| formula | case | theory | remark | net s spin on the atom (in its PAW sphere) [electrons] | net p spin on the atom (in its PAW sphere) [electrons] | net d spin on the atom (in its PAW sphere) [electrons] |
|---|---|---|---|---|---|---|
| amorphous InGaZnO4 of low density (5.24 g/cm³) | Ga atom (neighbours O at 1.82, 1.84, 1.84 and 1.87 Å; nearest metal Ga at 3.08 Å; 4.58 Å from the defect) at an O vacancy holding one H (charge 0; as H on metal; the missing O was bonded to 1 In, 1 Ga and 1 Zn; nearest metals In at 1.5 Å, Ga at 1.8 Å, Zn at 2.2 Å, Zn at 3.4 Å and Zn at 3.5 Å) | r2SCAN | a learned potential made the glass; this form is never the stable one in HSE06 | 0.004 | 0.004 | 0.001 |